r2SCAN+rVV10 gives Th<sub>6</sub>Si<sub>2</sub>PTe<sub>3</sub> (C2/m) an interband part of Im ε(ω) at a photon energy of 0.5 eV of 42, an interband part of Im ε(ω) at a photon energy of 0.75 eV of 16, an interband part of Im ε(ω) at a photon energy of 1 eV of 12, an interband part of Im ε(ω) at a photon energy of 1.25 eV of 20, an interband part of Im ε(ω) at a photon energy of 1.5 eV of 12 and an interband part of Im ε(ω) at a photon energy of 2 eV of 6.0.